Computed values

r²SCAN predicts that Mg2Rh6C (Fm-3m) has a density of states within about 0.2 eV of the Fermi energy of 0.683 states/eV per atom. GGA-PBEsol gives InMnI3(001) surface (C2/m, #12) (slab thickness = 10.6 Å) (remark: not the ground state) an ionization potential of 5.59 eV. r²SCAN+SOC predicts that a neutral He interstitial in La14AlSn (P4/mmm) (32-atom cell, from the pure elements) (remark: doubtful: it includes the strain energy of another functional's geometry) has a formation enthalpy of 1.23 eV. GGA-PBEsol predicts that ordered Ga0.6Al0.4As0.4Sb0.6 (I-4m2, #119) has a heat of formation of -0.19 eV/atom. r²SCAN gives the (010) surface of Ca6PdAu5 (Cmmm) (7.5 Å film) a mean distance to the closest neighbouring atom of 3.019 angstrom, a slab thickness between the outermost nuclei of 5.012 angstrom and a minimum nearest-neighbour distance of 2.951 angstrom. WC predicts that NiAs-type AlAs (P63/mmc) has a density of states within about 0.4 eV of the Fermi energy of 0.231 states/eV per atom. r²SCAN+SOC predicts that a Li_i^0 center in ordered ScP0.5As0.5 (P4/mmm, #123) (32-site supercell, all Δμ = 0 relative to the elemental phases) (remark: doubtful: it includes the strain energy of another functional's geometry) has a formation enthalpy of 0.59 eV. r²SCAN+rVV10 predicts that nickel molybdate(110) surface (Cmcm, #63) (slab thickness = 4.7 Å) has an ionization potential of 7.38 eV.